First-principles data

the reaction TiHF3* + H* → TiF3* + H2* on Al-terminated γ-TiAl(110)
functional: rev-vdW-DF2
remark: the saddle is only one stage's, and another may be higher; DFT didn't follow the whole path
Ti–H distance in the transition state, breaking bond: 1.74 Å
H···H distance in the TS, forming bond: 1.25 Å
modulus of the imaginary harmonic frequency of the transition structure on a rigid slab: 566 1/cm
net atomic Bader charges summed over the adsorbate in the transition state: -1.88 e
zero-point energy correction to the forward activation energy: -0.07 eV

TiHCl3* → TiCl3* + H* on the Al-terminated Al3Ti(110) surface
functional: rev-vdW-DF2
Ti–H distance in the transition state, breaking bond: 2.96 Å
modulus of the imaginary harmonic frequency of the transition structure on a rigid slab: 533 1/cm
net atomic Bader charges summed over the adsorbate in the transition state: -1.85 e
zero-point energy correction to the forward activation energy: -0.09 eV

the reaction TiH(NH)* → Ti(NH)* + H* on N/Ti-terminated TiN(100)
functional: rev-vdW-DF2
Ti–H distance in the transition state, breaking bond: 3.61 Å
modulus of the imaginary harmonic frequency of the transition structure on a rigid slab: 436 1/cm
net atomic Bader charges summed over the adsorbate in the transition state: -0.41 e
zero-point energy correction to the forward activation energy: -0.09 eV